| compound | space group | case | functional | surface formation energy [J/m^2] |
|---|---|---|---|---|
| iron aluminum silicide (Fe5AlSi4) | P2_12_12_1 | (100) surface | DFT (r2SCAN) | 2.03 |
| manganese cobalt silicide (MnCoSi2) | P2_1 | (001) surface, spin-paired calculation | DFT-PBEsol | 2.43 |
| Li-Pt compound Li2Pt | P6/mmm | (11-20) surface | DFT (r2SCAN) | 0.89 |
| cubic quadruple perovskite SrMn7O12 | - | (110) surface | DFT (r2SCAN) | 1.18 |
| Ti5Sb | C2/m | (100) surface | DFT (r2SCAN) | 1.77 |
| NbMo5 | Cmmm | (133) surface | DFT (r2SCAN) | 3.07 |
| potassium zinc antimonide (KZnSb) | P-6m2 | (0001) surface | DFT (r2SCAN) | 0.38 |
| calcium platinum boride (CaPt2B) | P6_222 | (11-22) surface | DFT (r2SCAN) | 1.41 |